{"formula": "monoclinic C3MgTa2", "sg": "C2/m, no. 12", "case": "(131) surface plane", "xc": "DFT-r2SCAN", "surface energy γ [J/m2]": 1.44}
{"formula": "GdSiBO5", "sg": "P21/c", "xc": "DFT-r2SCAN", "V/N [Å³/atom]": 10.8}
{"formula": "orthorhombic BaCu6K4O12", "sg": "Cmmm, no. 65", "xc": "r2SCAN+U", "V/N [Å³/atom]": 16.6}
{"formula": "orthorhombic GaO6SnTa", "sg": "Pbcn, no. 60", "case": "(010) surface plane", "xc": "DFT-r2SCAN", "ionisation energy [eV]": 7.57}